Computed values

According to BEEF-vdW on rescaled rev-vdW-DF2 geometries, a single Ir dopant replacing a host atom 4.6 Å under the W(100) surface (remark: the same calculation in rev-vdW-DF2 missed its lab check on pure metals) has a ΔE_sub (Ir from Ir(s), W to W(s)) of 0.52 eV. At the r2SCAN with half a core hole level, an O atom (neighbours In at 2.19 Å (which has 6 O), In at 2.23 Å (6 O), In at 2.29 Å (6 O), In at 2.36 Å (6 O)) in amorphous InGaO_x (In/Ga = 3/1) (sample 6, generated by quenching, no defect introduced, smeared by 1 eV, energy axis anchored to the peak position measured for ZnO) (remark: not checked against measurements; a learned potential made the glass) shows an oxygen K-edge photoabsorption cross section at peak 1 of 5 of 0.99 Mb, an O K-edge absorption cross section at the 2nd of 5 peaks of 0.81 Mb, an O K-edge NEXAFS cross section at the 3rd of 5 maxima of 1.21 Mb, an O K-edge absorption cross section at the 4th of 5 peaks of 0.50 Mb and an O K-edge absorption cross section at the 5th of 5 peaks of 0.40 Mb. According to r²SCAN, S at the coincidence interface of Ru(0001) with Si-terminated 3C-SiC(111) (substituting on the most open Ru site, one solute atom per 0.76 nm², matched at 4:3 surface cells, rotated by 30°, SiC strained by 1.4% and 1.4%) (remark: not checked against measurements; an idealized interface, with no sites tried inside the SiC) has an E_seg vs. substitutional solute in bulk Ru (E_seg < 0: segregation favored) of -1.30 eV. At the r²SCAN level, a self-supporting film (orientation (110), thickness 3.95 nm) of Ir (iridium) (No. 225) (decomposed using atomic-sphere projections, conduction along [1-10] at 300 K, film of 29 atomic planes) (remark: a lower magnetic state may have been missed) shows a relative contribution of atomic layer 13 from the top to the ballistic conductance of 3.3 %, a relative contribution of atomic layer 14 from the top to the ballistic conductance of 3.4 % and a relative contribution of atomic layer 15 from the top to the ballistic conductance of 3.5 %.